First-principles data

PBEsol gives tetragonal Zr₂YMgC [P4/mmm, No. 123] a formation energy of -0.3 eV/atom.

HSE06 predicts that trigonal Al₂LaYSi₂ [P3̄m1, No. 164] has a volume of 21 Å³/atom.

PBEsol gives tetragonal Sr₄Sb₂O [I4mm, No. 107] (remark: doubtful) a static dielectric constant of 24.

PET-MAD-S 1.6 (machine-learned potential) predicts that monoclinic AlZn₃Ba₂ [Cm, No. 8] has a bulk modulus of 29 GPa.